Simulation summary

| compound | symmetry | system | theory | density of states within about 0.4 eV of the Fermi level [states/eV per atom] |
|---|---|---|---|---|
| GaMg2 | P-62m | point defect Al_Mg (next to 6 Ga and 6 Mg), 1/24 substitution | r2SCAN | 0.394 |
| MoNb2Ru | P4/mmm | neutral point defect Nb_Ru, 32-atom simulation cell | HSE12s | 0.381 |